Q: What does DFT (PBEsol) give for Cu2CdSnTe4 (Ama2, orthorhombic)?
A: The calculated band gap is 0.0 eV.

Task: estimate the rMGGAC result for Ca2PdAu3In2 (P3m1, trigonal).
Answer: calculated band gap 0.0 eV

Q: What does HSE06 hybrid DFT give for NaCaLuF6 (P3)?
A: The calculated band gap is 9.8 eV.

Q: What does DFT-LDA give for TaW2SiMo2 (I4/mmm, tetragonal)?
A: The calculated band gap is 0.0 eV.